Computed values

alpha-K2ZnBr4, neutral potassium vacancy defect (Vac_K) (site 1 of 2), 28-atom supercell, elemental reference states; GGA-PBEsol; formation energy E_f 4.6 eV
Rb2PdF2Cl2 in Pmm2, neutral fluorine vacancy defect (Vac_F), 28-atom supercell, elemental reference states; optPBE-vdW (remark: doubtful: it includes the strain energy of another functional's geometry); formation energy E_f 4.1 eV
YPt3Ni2 in P6/mmm, neutral hydrogen interstitial defect (H_i), 36-atom supercell, elemental reference states; HSE (remark: doubtful: it includes the strain energy of another functional's geometry); formation energy E_f 0.5 eV
RhPtGe in F-43m, neutral Rh-on-Ge antisite, 24-atom cell, from the pure elements; rev-vdW-DF2 (remark: doubtful: it includes the strain energy of another functional's geometry); formation energy E_f 3.3 eV
Sr2PdGa3 in P-6m2, neutral hydrogen interstitial defect (H_i), 24-atom supercell, elemental reference states; GGA-PBEsol; formation energy E_f -0.3 eV
Nb2MoCu in P4/mmm, neutral Nb-on-Cu antisite, 32-atom cell, from the pure elements; PET-MAD-S 1.6 (machine-learned potential); formation energy E_f 0.3 eV
In3GaP4 in I212121, neutral phosphorus vacancy defect (Vac_P) (next to 2 Ga and 2 In), 32-atom supercell, elemental reference states; PBEsol+D3(BJ) (remark: doubtful: it includes the strain energy of another functional's geometry); formation energy E_f 2.7 eV
CaPbHf2O6 in Imm2, neutral calcium antisite on the lead site (Ca_Pb), 40-atom supercell, elemental reference states; BLYP (remark: doubtful: it includes the strain energy of another functional's geometry); formation energy E_f -4.8 eV
Na2MnSnSe4 in P-4, neutral sodium antisite on the manganese site (Na_Mn), 32-atom supercell, elemental reference states; GGA-PBEsol; formation energy E_f -0.8 eV
LaCoPoO6 in P312, neutral He interstitial, 27-atom cell, from the pure elements; GGA-PBEsol (remark: doubtful: the cell isn't fully relaxed); formation energy E_f 0.6 eV
Sc4Pd2Al in R-3m, neutral Al interstitial, 28-atom cell, from the pure elements; HSE (remark: doubtful: it includes the strain energy of another functional's geometry); formation energy E_f -1.1 eV
Ca3Pt4Si2 in C2/m, neutral platinum vacancy defect (Vac_Pt) (9-fold site), 27-atom supercell, elemental reference states; r²SCAN; formation energy E_f 1.9 eV
Ga8N3P3Sb2 in Pm, neutral gallium antisite on the antimony site (Ga_Sb) (site 1 of 2), 32-atom supercell, elemental reference states; GGA-PBEsol; formation energy E_f 0.4 eV
MgCdZn4Te6 in Pmm2, neutral tellurium vacancy defect (Vac_Te) (site 5 of 6), 24-atom supercell, elemental reference states; PET-OMat-S (machine-learned potential); formation energy E_f 2.8 eV
Al3BP2As2 in Pmm2, neutral boron vacancy defect (Vac_B), 72-atom supercell, elemental reference states; r²SCAN; formation energy E_f 1.6 eV
Mg3GeSi4N8 in C2, neutral silicon vacancy defect (Vac_Si) (site 1 of 3), 32-atom supercell, elemental reference states; GGA-PBEsol; formation energy E_f 5.2 eV